Computed values

hydroxylated α-Al2O3(0001) surface with 15.3 bridging OH groups per nm², band of the bend of OH bonded to two Al (the 3rd highest in wavenumber of 3 such; one mode per cell) at the reacting site before the step O-H* + HfI4 → O-HfI3* + HI, slab model with a cell area of 1.4 nm²; r²SCAN+rVV10 (remark: such values missed their lab check in r2SCAN+rVV10; less sure, as it couples to atoms that were held); harmonic frequency: 755 1/cm; harmonic freq. (deuterated, H → D): 604 1/cm
interstitial Se inside the layer of free-standing monolayer GaSe; HSE06; most stable charge state for EF at midgap: 0.00 e; only stable charge state q: 0.00 e
magnesium at the Σ17 (410)[001] symmetric tilt boundary in face-centered cubic copper, 1 solute atom per 0.79 nm²; RPBE (remark: only its sign in r2SCAN was checked against measurements); Rice-Wang change in cleavage work per impurity atom (negative when embrittling), impurity left in place on cleavage: 0.33 eV
co-substituted layered hexagonal AlN (no buckling allowed) with Ca at a cation fraction of 4.17% and O at an anion fraction of 4.17%, stress-free, Al46Ca2N46O2 SQS supercell, one configuration; HSE06 on r²SCAN+rVV10 geometries (remark: not checked against measurements); VBM relative to wurtzite, aligned at the anions: 0.97 eV; CBM offset from the wurtzite phase with alignment at the anions: 0.29 eV
Cl on O's site in amorphous In-Ga-Zn oxide (In:Ga:Zn = 1:3:2), mean over sites, Fermi level at the conduction band minimum, against ½Cl2 and ½O2; DD-PBE0 (remark: a learned potential made the glass; not checked against measurements; some of its traps are shallow in r2SCAN, and may ionise in a larger cell); formation energy at charge -1: 2.51 eV
hydroxylated monoclinic HfO2(-111), with 2.3 terminal OH and 2.3 bridging OH per nm², O atom (bonded to H and P; donating an H bond to O; O-P 1.56 Å) of intact adsorbed BuPO3H2, coverage 0.76 per nm²; r²SCAN ΔSCF on r²SCAN+rVV10 geometries (remark: not checked against measurements; at best metastable, as a reacted form is lower); core-level O 1s binding-energy shift (relative to O bonded to H and P in gaseous BuPO3H2): -1.63 eV; initial-state part of the O 1s shift (relative to O bonded to H and P in gaseous BuPO3H2): -0.19 eV; final-state (screening) part of the O 1s shift (relative to O bonded to H and P in gaseous BuPO3H2): -1.44 eV
gaseous Mo(MeCp)(NO), name: (methylcyclopentadienyl)(nitrosyl)molybdenum; ωB97X-D3(BJ) (remark: a ground state's spin is unsure); minimum Mo–C distance between central atom and ligand: 2.279 Å; longest center-to-ligand Mo–C distance: 2.405 Å; d(Mo–N): 1.771 Å; MeCp-Mo-N angle: 132 degrees
GaN (P6_3mc), intrinsic I1 fault on the (0001) plane, 3% tensile strain normal to the plane, including the work done against the constant normal stress, periodic repeat of 51 Å; HSE06 on r²SCAN geometries (remark: not checked against measurements); computed band gap reduction: 0.018 eV; ΔE_VBM (E_VBM minus that of the perfect crystal): 0.008 eV; conduction band offset relative to the perfect crystal (positive upward): -0.011 eV; computed Eg without the fault: 2.864 eV
safflorite (CoAs2) (Pnnm), DFT-r2SCAN optimised structure, c0 < a0 < b0; HSE06 + Boltzmann transport with a constant mean free path (remark: the same calculation in r2SCAN missed its lab check; so anisotropic that a polycrystal's value can lie far from the mean); Hall carrier concentration nH at 295 K (from the magnitude of the mean RH): 8.95 ×10²² cm⁻³; Hall mobility per nm of mean free path at 295 K: 0.287 cm2/V·s
Ag 3-atom cluster supported on TiN(111) with a complete O layer occupying the next layer of N sites, most stable of the structures adsorbed flat; r²SCAN+rVV10 (remark: an idealized termination); r_min(Ag-Ag) within the cluster: 2.68 Å; shortest distance to a surface O atom: 2.53 Å; qB(cluster): 0.87 e; Hirshfeld net spin population N↑ − N↓ of the cluster: 0.0 μB; adhesion energy of the cluster to the support, without cluster relaxation energy (positive = attractive): 2.53 eV
Si(100) 2×1 with both atoms of every dimer bearing one F, etch step F2(g) → F (on a further Si) + F (on a further Si and a further Si), with the surface's Si-Si parted (the first reaction of F2 near the Si-Si dimer bond of (*Ge)2(*SiF)SiF; Ge in place of two of the site's Si neighbours), in-plane supercell area: 1.18 nm2; r²SCAN+rVV10 (remark: this method missed its lab check on barriers; another bond may react more easily; no saddle was found); activation barrier relative to the initial state: 0.00 eV
reaction (Cp)* → CHCHCHCHCH* on Ni/Si-terminated NiSi(010) (axes b < a < c); RPBE//rev-vdW-DF2 (remark: the barrier may be too low, as DFT didn't follow the whole path); activation energy from the adsorbed reactant: 1.32 eV
clean NiAl(110), surface Al atom (bonded to 6 Ni and 2 Al, and to N of the adsorbate; 0.2 Å above the adsorbate-free surface's top heavy atom) beside intact adsorbed aniline, adsorbed at an areal density of 1.08/nm²; r²SCAN ΔSCF on r²SCAN+rVV10 geometries (remark: its lab check passed, but had no case like this; its calibration, in a metal, may not carry over); Al 2p3/2 BE (vs. EF, one-point calibration to experiment): 72.72 eV
AgTe3 (Im-3m), r2SCAN-relaxed structure; r²SCAN (remark: without dispersion, so weakly bound layers or chains may lie too far apart; the lattice has imaginary phonons at 295 K in one or more functionals); ballistic-limit conductance per cross-sectional area, current crossing the (001) plane: 0.518 ×10¹⁵ S/m²; ballistic-limit conductance per cross-sectional area, current crossing the (110) plane: 0.619 ×10¹⁵ S/m²; ballistic-limit conductance per cross-sectional area, current crossing the (111) plane: 0.679 ×10¹⁵ S/m²
the aqueous cleavage of the Si-O bond of Si(OH)3-OH by H2SO4, 3 further explicit waters, etchant at 1 mol/L, its parts already together, associative path; r²SCAN-D4/SMD//B3LYP-D4 (remark: this method missed its lab check); Δ‡G at 25 °C (greatest increase from the reactants or any preceding local minimum): 46.6 kJ mol⁻¹; log10 of the per-bond transition state theory rate in s⁻¹ at 25 °C with 1 M preformed etchant complex: 4.6
am-InGaZnO4, In atom (bonded to 6 O; 2.91 Å from the defect) at interstitial H (charge -1; as a hydroxyl; nearest metals Ga at 2.5 Å, In at 2.7 Å, In at 2.9 Å, In at 2.9 Å and Zn at 3.0 Å); HSE06 on r²SCAN geometries (remark: such values missed their lab check, which had only other elements; a learned potential made the glass; it may ionize in a larger cell; metals trap two of the electrons, and in HSE06 such forms are almost never as stable as charge +1; includes a lasting rearrangement of the glass); ¹¹⁵In nuclear quadrupole coupling constant (C_Q): 320 MHz
abstraction reaction SiHCl3 + H → SiCl3 + H2 in the gas phase; transition-state theory with Eckart tunneling on ωB97M-V//ωB97X-D3(BJ); log10 of the per-collision reaction probability at 100 °C in the high-pressure limit: -4.0; log10 of the per-collision reaction probability at 200 °C in the high-pressure limit: -3.6; log10 of the per-collision reaction probability at 300 °C in the high-pressure limit: -3.2; log10 of the per-collision reaction probability at 400 °C in the high-pressure limit: -3.0
elementary step H2* → 2H* on Ir(111) with a F precoverage of 7.8 × 10¹⁴ atoms/cm², periodic surface cell of 1.03 square nanometres; rev-vdW-DF2 (remark: this method missed its lab check on clean surfaces' barriers; it binds differently on the clean surface; the clean surface's value is doubtful); coverage-induced shift of the transition-state energy from its clean-surface value, both relative to the gas phase: -0.67 eV
splitting of CH3C(C)CH* into CH3CC* and CH* on the Al3Ti(110) surface with aluminum as the outermost layer; rev-vdW-DF2 (remark: this method missed its lab check); activation energy from the adsorbed reactant: 1.40 eV
the reaction CH3NCH2* → CH3NCH* + H* on Al/Sc-terminated Al3Sc(111); rev-vdW-DF2 (remark: this method missed its lab check); activation energy from the adsorbed reactant: 0.61 eV; transition-state energy relative to the gas-phase reactant: -1.42 eV
SiGe (F-43m) at a substitutional B doping level of 7.3×10²⁰ cm⁻³ (Ge-site dopant fraction x = 3.12%), ordered alloy, neutral dopants in a periodic supercell, undoped r2SCAN lattice parameters, without SOC; TASK on r²SCAN geometries (remark: the same calculation in HSE06 missed its lab check); rigid-band optical mass of the undoped host at the same hole density: 0.293 m₀; unscreened free-carrier plasma energy from rigid emptying of the undoped host's valence bands to the same hole concentration: 1.86 eV
electron-induced cleavage of a free IrF2(OH) molecule into neutral IrF2, the OH⁺ fragment ion and 2 outgoing electrons; CCSD(T)//ωB97X-D3(BJ) (remark: not checked against measurements); thermochemical reaction threshold ΔE(0 K): 15.53 eV
amorphous 1:4:1 indium-gallium-zinc oxide, O atom (bonded to 1 In, 2 Ga and 1 Zn; 2.63 Å from the defect) at an O vacancy (charge 0; the missing O was bonded to 1 In and 2 Ga; nearest metals Ga at 1.6 Å, Ga at 1.7 Å, In at 2.0 Å, Ga at 3.0 Å and Ga at 3.3 Å); r²SCAN (remark: such values missed their lab check; a learned potential made the glass); ¹⁷O quadrupolar coupling constant C_Q: -2.73 MHz; quadrupolar asymmetry: 0.30
cubic SrTiO3, Y substituting for Ti (Y_Ti); DD-RSH-CAM (remark: a lower state may be missing; a further charge may be stable; this method missed its lab check); lowest stable defect charge state: -1 e
AlN (P6_3mc), C_N at the (11-20) prismatic stacking fault, 1/2[1-101] translation, in the -1 charge state; r²SCAN; Q_Bader(C), site nearest the fault plane: -3.07 e; distance between carbon and its closest atom, for C on the site nearest the fault plane: 1.859 Å; Bader charge of C far from the fault: -3.09 e; distance between C and its closest neighboring atom, far from the fault: 1.887 Å
Ru(0001) (clean), band of the Al-Cl stretch of Cl bonded to Al (one mode per cell) at the reacting site after the step AlCl3 → AlCl2* + Cl*, slab model with a cell area of 1.0 nm²; PBEsol (remark: not checked against measurements; the product may have lower forms); out-of-plane IR intensity per cell: 57 km/mol
amorphous Ga-Zn oxide (Ga:Zn = 1:5), O atom (bonded to 4 Zn; 3.80 Å from the defect) at interstitial H (charge +1; as a hydroxyl; nearest metals Ga at 2.3 Å, Zn at 2.6 Å, Ga at 2.7 Å, Zn at 2.9 Å and Zn at 3.1 Å); HSE06 on r²SCAN geometries (remark: such values missed their lab check; a learned potential made the glass); ¹⁷O quadrupolar coupling constant C_Q: 2.91 MHz
gaseous MoF3Cl3, name: trichlorotrifluoromolybdenum; ωB97M-V without VV10//ωB97X-D3(BJ) (remark: not checked against measurements); static electronic polarizability (αxx + αyy + αzz)/3: 14.9 Å3
the second intermediate in the aqueous cleavage of the Si-F bond of Si(OH)2F-F by water, 3 further explicit waters, in pure water, associative path; at this point: adduct; B3LYP-D4/C-PCM; Si–F distance to the leaving group: 1.725 Å
Al(111) surface carrying 3.6 adsorbed nitrogen atoms per nm², with no termination before adsorption, in-plane supercell area: 0.83 nm2; RPBE//r²SCAN+rVV10 (remark: a rebuilt layer, which a real surface needn't reach; r2SCAN+rVV10 missed its lab check on level shifts); work function (WF): 4.17 eV; Δφ vs. the unmodified surface: 0.15 eV
gaseous Al(N(CH3)2)2F, 10 Pa in 100 Pa of N2; unimolecular rate theory on ωB97M-V//PBE0-D3(BJ) (remark: this method missed its lab check on main-group rates); log10(k_tot/s⁻¹) for one-step unimolecular decomposition at 100 °C: -11.1; log10(k_tot/s⁻¹) for one-step unimolecular decomposition at 200 °C: -5.9; log10(k_tot/s⁻¹) for one-step unimolecular decomposition at 300 °C: -2.5; log10(k_tot/s⁻¹) for one-step unimolecular decomposition at 400 °C: -0.1; temperature for a total one-step unimolecular decomposition rate of 0.01 s⁻¹: 320 °C
adsorbed CH3 on Rh(211); detailed balance with unit sticking on r²SCAN+rVV10//rev-vdW-DF2 (remark: the same calculation in rev-vdW-DF2 missed its lab check on binding energies; the slab's lower magnetic state isn't used); lg(k_des/s⁻¹) at T = 200 °C: -8.5; lg(k_des/s⁻¹) at T = 300 °C: -4.2; lg(k_des/s⁻¹) at T = 400 °C: -1.2